Calculated properties

ωB97X-D3(BJ) predicts that the gas-phase ligand-exchange reaction Hf(CH3)2Cl2 + Al(CH3)3 → Hf(CH3)3Cl + Al(CH3)2Cl has a length of the newly formed Hf–C bond in the first product of 2.20 Å, a Mayer bond index for the Hf-C bond formed in the first product of 1.03, a partial atomic charge (Hirshfeld) on Hf in product 1 of 0.76 e, an Al-Cl distance (new bond, second product) of 2.11 Å, a MBO of the newly formed Al–Cl bond in product 2 of 1.14 and an Al Hirshfeld charge (product 2) of 0.58 e. ωB97X-D3(BJ) gives the gas-phase reaction Hf(CH3O)(MeCp)2(CH3) + B(OH)(OSiH3)2 → Hf(OB(OSiH3)2)(CH3O)(MeCp)2 + CH4 (second reactant: a molecular model of boron's hydroxyl; surface modeled: silica) a Hf–C bond distance (reacting bond, first reactant) of 2.27 Å, a Hf-C Mayer BO (reacting bond, reactant 1) of 1.07, a net charge on the Hf atom in reactant 1 by Hirshfeld partitioning of 0.56 e, an internuclear distance of the reacting H–O bond in the second reactant of 0.96 Å and a H–O Mayer bond order in the second reactant (reacting bond) of 0.91.